Simulation summary

freestanding 1T-SnS2 monolayer with one Sn adatom; r²SCAN+rVV10 with spin–orbit coupling (remark: such values missed their lab check); charge-state transition level (+/2+) referenced to the VBM 0.75 eV; charge-state transition level (+/2+) under the CBM 1.21 eV; absolute (+2/+1) transition level (vacuum level = 0) -6.36 eV
Mn_Mo+V_Te defect complex in free-standing 2H-MoTe2 single layer; HSE06 (remark: the defect holds the carrier little better than the perfect sheet does; such values missed their lab check); charge-state transition level (2−/−) referenced to the VBM 1.70 eV; charge-state transition level (2−/−) under the CBM -0.13 eV; absolute (-1/-2) transition level (vacuum level = 0) -3.51 eV
free-standing 2H-phase WSe2 monolayer with one Se atom replaced by CN; r²SCAN+rVV10 (remark: such values missed their lab check); charge-state transition level (0/+) referenced to the VBM 0.61 eV; charge-state transition level (0/+) under the CBM 1.09 eV; absolute (+1/0) transition level (vacuum level = 0) -4.73 eV; charge-state transition level (−/0) referenced to the VBM 1.53 eV; charge-state transition level (−/0) under the CBM 0.17 eV; absolute (0/-1) transition level (vacuum level = 0) -3.82 eV
alpha-Al2O3 [R-3c], interstitial Ir, net spin 1 μB at charge 0 and 0 μB at charge -1, in a metastable form at charge 0; HISS (remark: one charge is never the lowest (negative U); this method missed its lab check); charge-state transition level (−/0) referenced to the VBM 5.94 eV; charge-state transition level (−/0) under the CBM 3.50 eV
aluminum adatom on a free-standing trigonal-prismatic (2H) MoSe2 monolayer; HSE06 (remark: depends on the cell's size; such values missed their lab check); charge-state transition level (0/+) referenced to the VBM 1.38 eV; charge-state transition level (0/+) under the CBM 0.60 eV; absolute (+1/0) transition level (vacuum level = 0) -4.34 eV
wurtzite aluminum nitride [No. 186], missing Al atom (v_Al), lowest-energy structure taken separately for each charge; HSE06 (remark: not checked against measurements); charge-state transition level (3−/2−) referenced to the VBM 2.85 eV; shift per unit pressure of the (-2/-3) defect level measured from the valence band edge, E_T − E_V 9 meV/GPa; shift per unit pressure of the (-2/-3) trap depth measured from the conduction band edge, E_C − E_T 35 meV/GPa
3C-silicon carbide [No. 216], Mg-for-Si substitution (Mg_Si), lowest-energy structure taken separately for each charge; DD-r²SCAN (remark: not checked against measurements); charge-state transition level (−/0) referenced to the VBM 0.97 eV; shift per unit pressure of the (0/-1) defect level measured from the valence band edge, E_T − E_V 2 meV/GPa; shift per unit pressure of the (0/-1) trap depth measured from the conduction band edge, E_C − E_T -4 meV/GPa
CuAu-ordered AlGaAs2 [No. 115], interstitial B (B_i), alloy with ordered site occupancies; r²SCAN with HSE06 band edges (remark: a lower state may be missing); charge-state transition level (−/+) referenced to the VBM 1.20 eV; charge-state transition level (−/+) under the CBM 0.65 eV
β-Si3N4 [P63/m], Zr on Si's site, net spin 1 μB at charge -1 and 0 μB at charge -2; HISS (remark: this method missed its lab check); charge-state transition level (2−/−) referenced to the VBM 5.82 eV; charge-state transition level (2−/−) under the CBM 0.80 eV
Cl on an outer site of N in free-standing monolayer MoSi2N4; r²SCAN+rVV10 with spin–orbit coupling (remark: such values missed their lab check); charge-state transition level (−/0) referenced to the VBM 1.43 eV; charge-state transition level (−/0) under the CBM 0.47 eV; absolute (0/-1) transition level (vacuum level = 0) -4.04 eV
arsenic selenide [No. 12], interstitial N (N_i); DD-RSH-CAM (remark: a lower state may be missing; may be too deep; this method missed its lab check); charge-state transition level (−/0) referenced to the VBM 0.19 eV; charge-state transition level (−/0) under the CBM 0.75 eV
rhombohedral yttrium oxyfluoride, H-for-O substitution (H_O); DD-RSH-CAM (remark: the carriers may be the host's own; the host's gap may be too wide; this method missed its lab check); charge-state transition level (−/+) referenced to the VBM 6.90 eV; charge-state transition level (−/+) under the CBM 1.62 eV